Task: estimate the DFT (LDA) result for ScLaO₃ (P3m1, trigonal).
Answer: directionally averaged hole effective mass (harmonic mean) 2.049 m_0

Task: estimate the rVV10 result for ReNbSe₄ (Pm, monoclinic).
Answer: directionally averaged hole effective mass (harmonic mean) 1.105 m_0, G_VRH 29.54 GPa, Young's modulus (Voigt–Reuss–Hill average) 73.90 GPa and ν_H 0.251

Task: estimate the r²SCAN+D3(BJ) result for rhombohedral S (R3̄, rhombohedral).
Answer: directionally averaged hole effective mass (harmonic mean) 2.337 m_0

Task: estimate the GFN1-xTB (tight binding) result for Cu₂MgI₄ (I4̄2m, tetragonal).
Answer: directionally averaged hole effective mass (harmonic mean) 1.088 m_0, G_VRH 10.74 GPa, Young's modulus (Voigt–Reuss–Hill average) 27.30 GPa, elastic modulus C11 28.38 GPa and elastic modulus C12 16.73 GPa

Q: What does DFT-r2SCAN give for CsGeN (P4/nmm)?
A: The directionally averaged hole effective mass (harmonic mean) is 2.267 m_0.

Task: estimate the TASK result for 3R-Lu₂CCl₂ (at 1 GPa) (remark: doubtful).
Answer: directionally averaged hole effective mass (harmonic mean) 1.077 m_0

Task: estimate the rVV10 result for C₄H₆N₄O₃S₂ (P1̄, triclinic) (at 4 GPa) (remark: doubtful).
Answer: directionally averaged hole effective mass (harmonic mean) 4.183 m_0

Q: What does DFT (LDA) give for Pb₃HgSe₂Te₂ (R3m, rhombohedral) (remark: doubtful)?
A: The directionally averaged hole effective mass (harmonic mean) is 0.446 m_0.